Calculated properties

Formula & Symmetry & Functional & Result \\
\hline
HfTi5Rh6 & Immm & DFT (r2SCAN) & first-neighbor distance r(Ti–Rh) 2.59 Å; first-neighbor distance r(Hf–Rh) 2.81 Å \\
AgInO$_4$Pt & Imma, No. 74 & DFT (r2SCAN) & ⟨V$_{Bader}$⟩(Ag) 21.0 Å^3; ⟨V$_{Bader}$⟩(Pt) 13.2 Å^3; ⟨V$_{Bader}$⟩(In) 12.4 Å^3; ⟨V$_{Bader}$⟩(O) 12.0 Å^3 \\
As$_2$GeRu$_3$Sc$_3$ & P$\bar{6}$2m, No. 189 & DFT (r2SCAN) & Sc 3d contribution to N(E$_F$) in states per eV per Sc atom 0.15; Ru 4d contribution to N(E$_F$) in states per eV per Ru atom 0.53; Ge 4s contribution to N(E$_F$) in states per eV per Ge atom 0.028; Ge 4p contribution to N(E$_F$) in states per eV per Ge atom 0.12; As 4s contribution to N(E$_F$) in states per eV per As atom 0.004; As 4p contribution to N(E$_F$) in states per eV per As atom 0.063 \\
LaMg$_9$Zn$_2$ & I4$_1$/amd, No. 141 & DFT (r2SCAN) & E$_f$ -0.12 eV/atom \\
K$_2$La$_2$PaSe$_6$ & C2/m, No. 12 & r²SCAN+rVV10 & depth of the other spin channel's band edge below the valence band maximum 1.81 eV; opposite-spin conduction band edge above the CBM 0.11 eV \\
Cl$_8$Fe$_7$O$_{18}$Sb$_{10}$ & P$\bar{1}$, No. 2 & r²SCAN+U+rVV10 & magnetization 0.061 T \\
F$_6$Na$_2$RbSb & R3, No. 146 & hybrid DFT (HSE06) & computed E$_g$ (direct) 6.03 eV; computed energy gap including spin-orbit interaction 5.92 eV; computed SOC-corrected minimum direct gap 5.99 eV \\
O$_8$SnTi$_3$ & P2, No. 3 & DFT (r2SCAN) & rigidity modulus 92.2 GPa; Young's modulus 242 GPa; Poisson coefficient 0.31; D$_{calc}$ 5.07 g/cm³; bulk modulus B 217 GPa; universal anisotropy index A^U 0.22 \\
Ce$_2$K$_3$NpSe$_6$ & C2/m, No. 12 & r²SCAN+rVV10 & ΔE$_{hull}$ 0.0 meV/atom; E$_{coh}$ per atom 4.67 eV/atom; D$_{calc}$ 4.97 g/cm³; formation energy with SOC -1.937 eV/atom \\
PS$_3$Sc$_6$Se$_2$ & C2/m, No. 12 & DFT (r2SCAN) & unscreened intraband plasma energy 3.42 eV; minimum unscreened plasma energy over polarizations 2.82 eV; ħω of the lowest plasmon 11.27 eV; Q$_{LSP}$ (−ε′/ε″) at 633 nm 0.79; fraction of incident sunlight absorbed by an opaque specimen 44 %; visible light transmittance of a 10 nm film 75 % \\
C10H11Cl4CuN3 & P-1 & r²SCAN+rVV10 & density of states effective mass for electrons 16 m0; CB effective density of states at room temperature 1.7e+21 cm^-3; ΔE to next CB (same spin) 1.44 eV; m$_h$ 31 m0; hole DOS effective mass 14 m0; effective density of states at the valence band edge at room temperature 1.2e+21 cm^-3 \\
FeCoRh6 & P4/mmm & DFT (r2SCAN) & magnetization 0.88 T; spin polarization at the Fermi level -20 % \\